When MgZnBeO<sub>3</sub> (space group #61) is calculated with r²SCAN, the ΔH<sub>f</sub> is -2.5 eV per atom.
When Ga<sub>3</sub>S<sub>4</sub> (space group #13) is calculated with r2SCAN+rVV10, the ΔH<sub>f</sub> is -0.8 eV per atom.
When Au<sub>2</sub>Al<sub>3</sub>Si<sub>5</sub> (space group #13) is calculated with r²SCAN, the ΔH<sub>f</sub> is -0.2 eV per atom.
We ran r²SCAN on VNiB (space group #63) and found that its ΔH<sub>f</sub> is -0.6 eV per atom.
We ran r2SCAN+U+rVV10 on SnMo<sub>2</sub>O<sub>6</sub> (space group #65) and found that its ΔH<sub>f</sub> is -2.0 eV per atom.
We ran HSE on Ag<sub>4</sub>(SeO<sub>3</sub>)Se (space group #198) (no spin) and found that its ΔH<sub>f</sub> is -0.4 eV per atom.
We ran r²SCAN on Sc<sub>6</sub>Ni<sub>8</sub>Ir<sub>8</sub>Si<sub>7</sub> (space group #225) and found that its ΔH<sub>f</sub> is -0.8 eV per atom.
We ran r²SCAN on FeCo2Ga4 (space group R-3m) and found that its ΔH<sub>f</sub> is -0.1 eV per atom.
We ran r²SCAN on YHf<sub>3</sub>N<sub>3</sub> (space group #160) and found that its ΔH<sub>f</sub> is -1.7 eV per atom.
When InMoO<sub>3</sub> (space group #129) is calculated with r²SCAN, the ΔH<sub>f</sub> is -1.6 eV per atom.
When LaAg<sub>2</sub>InO<sub>4</sub> (space group #147) (no spin) is calculated with r²SCAN, the ΔH<sub>f</sub> is -1.8 eV per atom.
When NaAg2Fe5S9 (space group P21) is calculated with r²SCAN, the ΔH<sub>f</sub> is -0.6 eV per atom.
When AgZrO<sub>3</sub> (space group #4) is calculated with r²SCAN, the ΔH<sub>f</sub> is -2.3 eV per atom.
When YB<sub>4</sub> (space group #127) is calculated with revTPSS, the ΔH<sub>f</sub> is -0.7 eV per atom. Experimentally, YB4 (P4/mbm) has a formation enthalpy of -261.7 kJ/mol (UB4 type, 298 K, reaction calorimetry with Pt).
We ran r²SCAN on CoGaB (space group #139) and found that its ΔH<sub>f</sub> is 0.0 eV per atom.
When AgTiS<sub>2</sub> (space group #166) is calculated with r2SCAN+rVV10, the ΔH<sub>f</sub> is -1.1 eV per atom.
We ran r²SCAN on Ba<sub>3</sub>BiSnO<sub>4</sub> (space group #129) and found that its ΔH<sub>f</sub> is -2.1 eV per atom.
We ran r²SCAN on Hf<sub>2</sub>Ga<sub>2</sub>N (space group #194) and found that its ΔH<sub>f</sub> is -0.9 eV per atom.
When Mn<sub>4</sub>Pd<sub>2</sub>Cu<sub>2</sub>N (space group #139) is calculated with r²SCAN, the ΔH<sub>f</sub> is -0.4 eV per atom.
We ran r²SCAN on Zr<sub>4</sub>TaB<sub>2</sub> (space group #6) and found that its ΔH<sub>f</sub> is -0.4 eV per atom.
When Cs<sub>4</sub>NaInSn<sub>3</sub> (space group #9) is calculated with r²SCAN, the ΔH<sub>f</sub> is -0.4 eV per atom.
When CuPtMo2S6 (space group P-3m1) is calculated with r2SCAN+rVV10, the ΔH<sub>f</sub> is -0.7 eV per atom.
We ran r2SCAN+rVV10 on Zn<sub>2</sub>NiPtS<sub>4</sub> (space group #102) and found that its ΔH<sub>f</sub> is -0.7 eV per atom.
When VIrSi (space group Pnma) is calculated with r2SCAN+rVV10, the ΔH<sub>f</sub> is -0.8 eV per atom.
When Bi<sub>2</sub>O<sub>3</sub>(SeO<sub>4</sub>) (space group #4) is calculated with r²SCAN, the ΔH<sub>f</sub> is -0.8 eV per atom.
We ran r2SCAN+U on V<sub>3</sub>Tc<sub>2</sub>O<sub>10</sub> (space group #136) and found that its ΔH<sub>f</sub> is -2.2 eV per atom.
We ran r²SCAN on Ti2MoN4 (space group P2/m) and found that its ΔH<sub>f</sub> is -1.3 eV per atom.
When MnAlSi<sub>2</sub> (space group #51) is calculated with r²SCAN, the ΔH<sub>f</sub> is -0.1 eV per atom.
We ran r²SCAN on BaLa<sub>5</sub>Ir<sub>3</sub> (space group #62) and found that its ΔH<sub>f</sub> is -0.6 eV per atom.
When Sr3IrO5 (space group P-1) is calculated with r²SCAN, the ΔH<sub>f</sub> is -2.4 eV per atom.
When TcCCl7 (space group P-1) is calculated with r2SCAN+rVV10, the ΔH<sub>f</sub> is -0.7 eV per atom.
When GeV<sub>2</sub>Se<sub>5</sub> (space group #2) is calculated with r2SCAN+rVV10, the ΔH<sub>f</sub> is -0.7 eV per atom.